Simulation summary

crystal; space group; method; remark; magnetic moment [μB per atom]
CaIn6Ni4; No. 121; r²SCAN; -; 0.00
C4Nb3Zr; No. 166; r²SCAN; -; 0.00
Au3NaO4; No. 223; r²SCAN; -; 0.00
Li2ZnGeS4; I-42m; r²SCAN; -; 0.00
IrO4Ti; No. 65; r²SCAN; -; 0.00
O6Ru2Zn; No. 150; r²SCAN; -; 0.00
Sn2SeS; Pmc21; r²SCAN+rVV10; -; 0.00
Ru2Si2Sm; No. 139; r²SCAN; 4f moments left out; 0.00
Al2Ir3Ti3; No. 123; r²SCAN; -; 0.00
Ag4Au7Pd; No. 2; r²SCAN; -; 0.00
β-Ga2Se3; Cc; HSE; -; 0.00
NbRu; No. 123; r²SCAN+rVV10; -; 0.00
GaLiSe4Zn2; No. 121; r²SCAN; -; 0.00
NaFeAlH6; F-43m; r²SCAN; -; 0.00
Cu2HgS3SiTe; No. 8; r²SCAN; -; 0.00
cubic perovskite lead(II) zirconate; -; r²SCAN; -; 0.00